Simulation summary

Q: What does r²SCAN give for Sc4C2SSe (11-20) in P-6m2 (3.4-Å-thick slab)?
A: The ⟨d_NN⟩ is 2.221 Å, the distance between the top and bottom atomic planes of the slab is 2.662 Å and the shortest interatomic distance is 2.078 Å.

Task: estimate the HSE06 result for the (11-20) surface of KNCO in R3m (12.5 Å film).
Answer: ⟨d_NN⟩ 1.582 Å, distance between the top and bottom atomic planes of the slab 10.43 Å and shortest interatomic distance 1.180 Å

Q: What does PBEsol give for a (100) film of YPd2Si2 (yttrium palladium silicide) (t ≈ 8 Å, outermost Pd atoms replaced with Ni)?
A: The ⟨d_NN⟩ is 2.426 Å, the vertical distance between the top and bottom atoms is 6.232 Å and the substituent–host nearest-neighbor distance in the film is 2.249 Å.

Q: What does r²SCAN give for Nb2O2F3 (001) in C2/c (8.1-Å-thick slab)?
A: The ⟨d_NN⟩ is 1.958 Å, the distance between the top and bottom atomic planes of the slab is 9.434 Å and the shortest interatomic distance is 1.850 Å.

Q: What does HSE06 give for Rb2PdBr4Cl2 (101) in I4/mmm (17.6-Å-thick slab)?
A: The ⟨d_NN⟩ is 2.654 Å, the distance between the top and bottom atomic planes of the slab is 15.06 Å and the shortest interatomic distance is 2.316 Å.

Q: What does r²SCAN give for the (010) face of Ti-Ta-Mo compound TiTa2Mo in Immm (6.9-Å-thick slab)?
A: The ⟨d_NN⟩ is 2.676 Å, the distance between the top and bottom atomic planes of the slab is 4.520 Å and the shortest interatomic distance is 2.640 Å.

Task: estimate the PBEsol result for a (0001) film of RuIr2Co2 (about 10 Å thick (on the ordered crystal's own axes), with Cu for the outermost Ir).
Answer: ⟨d_NN⟩ 2.482 Å, vertical distance between the top and bottom atoms 7.897 Å and substituent–host nearest-neighbor distance in the film 2.474 Å

Q: What does r²SCAN give for the (100) face of Ta-Cr-Ru compound Ta6CrRu in I4/mmm (8.9-Å-thick slab)?
A: The ⟨d_NN⟩ is 2.655 Å, the distance between the top and bottom atomic planes of the slab is 6.650 Å and the shortest interatomic distance is 2.571 Å.